Q: What does transition-state theory on RPBE//r²SCAN+rVV10 give for the reaction SiCl2* → SiCl* + Cl* (decomposition of an adsorbed fragment; the group's Cl moves to a surface Si atom that is two bonds from its site) bridging the two atoms of one dimer (Si and Si) on otherwise clean Si0.5Ge0.5(001)-(2×1) coherently strained to Si (−2.0% strain) (2.36 nm² cell) (remark: r2SCAN+rVV10 missed its lab check on barriers; one random arrangement of the alloy)?
A: The common logarithm of the reaction rate constant over the barrier (s⁻¹) at T = 400 °C is 8.8, the common logarithm of the reaction rate constant over the barrier (s⁻¹) at T = 600 °C is 9.7, the common logarithm of the reaction rate constant over the barrier (s⁻¹) at T = 800 °C is 10.2 and the common logarithm of the reaction rate constant over the barrier (s⁻¹) at T = 1000 °C is 10.6.

Q: What does DFT-r2SCAN give for O-covered IrAl(110) (CsCl structure type), 7.9 O atoms nm⁻², random deposition followed by annealing (mean of 2 samples, 101 Å² surface cell) (remark: not checked against measurements; a wider cell would probably scatter more)?
A: The fraction of reflected electrons with conserved in-plane wavevector is 0.79 and the proportion of electrons scattered into another band on reflection is 0.12.

Q: What does harmonic transition-state theory on rev-vdW-DF2 give for the CHCHCHCHCCHC + O → CCHCHCHCCHC + OH reaction with all species adsorbed on Ni(111) (remark: this method missed its lab check on barriers)?
A: The common logarithm of the rate constant of the forward reaction in s⁻¹ per site, at 200 °C and unit coverages is 1.6, the common logarithm of the rate constant of the forward reaction in s⁻¹ per site, at 300 °C and unit coverages is 3.7, the common logarithm of the rate constant of the forward reaction in s⁻¹ per site, at 400 °C and unit coverages is 5.1 and the log10 kb (s⁻¹ per site, unit coverages) at 300 °C is 4.6.

Task: estimate the PBEsol on r²SCAN+rVV10 geometries result for an unsupported 6-cation-layer (001) slab cleaved from ferroelectric o-HfO2 (Pca21) (polar axis c, 1×2 cell, with 2 × (OH⁻ added on the positive face and H⁺ added on the negative face), doped with 2 La for Hf and 1 O vacancy per 52 Å² cell, dopants in the outermost cation layer at the polarization's positive face) (remark: the same calculation in r2SCAN+rVV10 missed its lab check; the doped film is only metastable with the dopants in the middle).
Answer: segregation energy, E(La at site) − E(La at slab centre) -0.819 eV per La

Task: estimate the PBE0-D3(BJ)//ωB97X-D3(BJ) result for the gas-phase dissociative ionization e⁻ + SeCl(OMe) → SeCl⁺ + OCH3 + 2 e⁻ (remark: not checked against measurements).
Answer: thermochemical reaction threshold ΔE(0 K) 11.47 eV

Task: estimate the ωB97M(2) with measured sublimation enthalpies result for the reaction Rh(CH2CHCH2)(CO)2(g) → Rh(s) + 1/2 CH3CHCH2(g) + 1/2 CH2CCH2(g) + 2 CO(g) (remark: the same calculation in ωB97M-V missed its lab check).
Answer: reaction enthalpy ΔH at T = 298 K 1.08 eV

Task: estimate the rev-vdW-DF2 result for the step in which adsorbed AlH3I and adsorbed ScI2 react to give adsorbed AlH2I and adsorbed ScHI2 on Al/Sc-terminated Al3Sc(111) (remark: the barrier may be too low, as DFT didn't follow the whole path).
Answer: Al-H bond length in the transition state (breaking bond) 2.28 Å, dTS(H-Sc), forming bond 2.77 Å, modulus of the imaginary harmonic frequency of the transition structure on a rigid slab 373 cm-1 and transition-state net Bader charge of the adsorbate -1.06 e

Q: What does DFT-r2SCAN give for a Zn atom (with a share of the trapped electrons; neighbours O at 1.94, 1.98 and 2.02 Å; nearest metal In at 2.80 Å; 2.51 Å from the defect) at interstitial H (charge -1; as a hydroxyl; nearest metals In at 2.3 Å, Zn at 2.4 Å, In at 2.5 Å, Zn at 2.5 Å and In at 2.7 Å) in amorphous In-Ga-Zn oxide (In:Ga:Zn = 4:1:1) (remark: not checked against measurements; a learned potential made the glass; it may ionize in a larger cell; metals trap two of the electrons, and in HSE06 such forms are almost never as stable as charge +1; without the cell's charged background, about 0.2 eV higher per unit of positive charge; with the core hole its sign may differ)?
A: The initial-state chemical shift of the Zn 1s binding energy from its mean in the defect-free film is 0.36 eV and the ΔEB(Zn 1s, initial state) with respect to the same site in the defect-free cell is 0.42 eV.

Task: estimate the DFT-r2SCAN result for an O atom (bonded to 2 In, 1 Ga and 1 Zn at 1.99 to 2.25 Å) in amorphous In-Ga-Zn oxide (In:Ga:Zn = 1:1:2) (defect-free, quenched sample 3) (remark: such values missed their lab check; a learned potential made the glass; the sign means little, as η is near 1).
Answer: ¹⁷O C_Q 2.57 MHz and EFG tensor asymmetry 0.98

Task: estimate the r²SCAN + spin-orbit coupling result for CsCl-type InY (r2SCAN structure).
Answer: specific Sharvin conductance, (001) plane 0.323 ×10¹⁵ S/m², specific Sharvin conductance, (110) plane 0.336 ×10¹⁵ S/m² and specific Sharvin conductance, (111) plane 0.333 ×10¹⁵ S/m²

Task: estimate the B3LYP-D4/C-PCM with no outer waters result for [Mn(HPO4)(H2O)5] in aqueous solution (octahedral, sextet, ligand bound by 1 phosphoryl O, protonated at phosphoryl O; ligand, in any protonation state: phosphate).
Answer: highest harmonic frequency 3832 cm-1

Q: What does r²SCAN + transition-state theory with r²SCAN vibrations give for ruthenium monosilicide (#221) (stoichiometric crystal) (remark: this method missed its lab check on diffusion in compounds; a lower path may exist)?
A: The local Arrhenius slope at 300 °C, as an activation energy, of the net-transport (not tracer) diffusivity of Si is 2.40 eV, the lg D of Si at 100 °C, mass-transport diffusivity rather than tracer diffusivity, D in cm² s⁻¹ is -32.8, the lg D of Si at 300 °C, mass-transport diffusivity rather than tracer diffusivity, D in cm² s⁻¹ is -21.5, the lg D of Si at 400 °C, mass-transport diffusivity rather than tracer diffusivity, D in cm² s⁻¹ is -18.4, the diffusion prefactor D0 for net transport of silicon, not tracer is 0.4 cm²/s and the ΔV* for Si diffusion (net transport, not tracer) is 1.06 atomic volumes.